DFT results

compound	symmetry	case	method	remark	result
SnSb2Te4	R-3m	-1.2% biaxial strain in the (0001) plane	BEEF-vdW	-	lowest optical phonon frequency at Γ (imaginary shown as negative) 30.34 cm-1
ZrCuSn	P-6m2	-	PET-OMat-S (machine-learned potential)	-	compression modulus 106 GPa
In3AlSb3As	#8	-	PBEsol	-	Voigt–Reuss–Hill shear modulus 23.42 GPa; Young's modulus (Voigt–Reuss–Hill average) 60.39 GPa; Poisson's ratio (Voigt–Reuss–Hill average) 0.289; empirical Vickers hardness estimate 3.536 GPa; v_L (polycrystal) 3.838 km/s; transverse wave speed c_T in a polycrystalline solid 2.089 km/s
MgZn4O5	I-4m2	-	HSE06	-	compression modulus 141 GPa
KNa2Au3P2	R-3m	-	PET-MAD-S 1.6 (machine-learned potential)	-	compression modulus 33 GPa
Zr3Pd2PtZn3In3	#44	-	PBEsol	-	atomic volume 17.4 Å³ per atom
LiAlI4	#82	(100)-plane biaxial strain: -0.5%	PBEsol	-	atomic volume 38.9 Å³ per atom
CaNiCu2	#160	-	PBEsol	-	compression modulus 72 GPa
SbSAt	#11	-	HSE06	-	calculated minimum direct energy gap 1.996 eV; reciprocal of the direction-averaged inverse hole effective mass 1.420 m₀
K3HCl2	#164	-0.75% [11-20] uniaxial strain	LDA	-	calculated energy band gap 3.21 eV
CsBeBr3	#36	-	PBEsol+D3(BJ)	-	electron band mass 0.34 m₀
InAl4Sb5	Cm	-	r2SCAN	-	static relative permittivity 12.4
ordered CdI1.5Cl1.5	#5	-	HSE06	-	atomic volume 48.3 Å³ per atom
Li2HgSiSe4	#82	-	PET-MAD-S 1.6 (machine-learned potential)	-	Voigt–Reuss–Hill shear modulus 15.56 GPa; Young's modulus (Voigt–Reuss–Hill average) 40.61 GPa; c11 48.03 GPa; c12 24.31 GPa; c13 29.75 GPa; c33 49.21 GPa
Ti2CoAl3	#166	at 2 gigapascals	PBEsol	without LO-TO splitting	highest Γ-point phonon frequency 557 cm-1
TiPdCuIn	F-43m	-	PET-OMat-S (machine-learned potential)	-	compression modulus 127 GPa